Computed values

crystal & symmetry & case & method & remark & result \\
\hline
orthorhombic RuPtCuAl$_3$ & Pmmm & - & PET-OMAD-S (machine-learned potential) & - & lowest optical phonon at the zone centre (negative if imaginary) -61.60 cm⁻¹ \\
Hf4SiC & Imma & - & PBEsol & - & calculated band gap 0.00 eV \\
GeSb2S4 & R3m & +1% uniaxial strain along [0001], other dimensions held & LDA & doubtful: the gap is so narrow that the bands may be inverted & hole mass (harmonic mean over directions) 0.178 m_e \\
rhombohedral BaYbPBr & R3m & -3.6% strain along [0001], no Poisson relaxation & PET-OMat-S (machine-learned potential) & doubtful: it relaxed to a cell whose proportions differ from the given one's by over 8% & energy relative to the unstrained cell 4.940 meV/atom; uniaxial stress, positive in tension -1.640 GPa \\
monoclinic ScAlGaN$_3$ & C2/c & - & PBE & - & volume 10.0 Å³ per atom \\
WMo$_2$S$_6$ & - & atomically thin sheet, biaxial in-plane strain ε = +2.4% & SCAN & - & electron affinity 4.55 eV \\
trigonal NbSbBr & P3m1 & +1% biaxial (0001) strain at constant perpendicular cell length & r2SCAN+rVV10 & - & calculated band gap 0.00 eV \\
monoclinic Co$_3$NiSi$_8$ & C2/m & +1% [010] uniaxial strain & PET-OMAD-S (machine-learned potential) & - & energy relative to the unstrained cell 0.854 meV/atom; uniaxial stress, positive in tension 2.233 GPa \\
monoclinic Pb$_2$SiN$_2$Cl$_2$ & C2/m & - & HSE06 & - & calculated band gap 3.48 eV \\
ScMn2Sb2 & P-3m1 & +1.2% biaxial strain in the (0001) plane & AM05 & - & calculated band gap 0.00 eV \\
orthorhombic AuHgGe$_8$ & C222 & - & PBE & - & energy of formation 0.23 eV per atom \\
orthorhombic SiGe$_2$ & Pnnm & - & PBE & - & density 5.136 g/cm³; mean distance to the nearest neighbour 2.544 Å; lattice constant a 5.830 Å; lattice constant b 6.524 Å; lattice constant c 2.947 Å; mean distance from the Si site to its 6 nearest neighbours 2.607 Å \\
SiGe3 & P3m1 & - & PBE0 & doubtful: the step to a band edge, which was taken from another method's bands, may not hold here & calculated smallest direct gap 1.583 eV \\
tetragonal PbTiO3 & P4mm & -0.8% uniaxial strain along [110] & PBEsol & doubtful & mean electron mass 0.83 electron masses \\
α-zirconium & P6$_3$/mmc & +3.38% shear deformation between [0001] and [1$\bar{1}$00] & EAM (force field) & - & energy relative to the unstrained cell 3.987 meV/atom; shear stress 1.596 GPa \\
tetragonal TiCoGa$_5$ & P4/mmm & -1% [001] uniaxial strain & PET-OMAD-S (machine-learned potential) & - & energy relative to the unstrained cell 0.473 meV/atom; uniaxial stress, positive in tension -1.052 GPa \\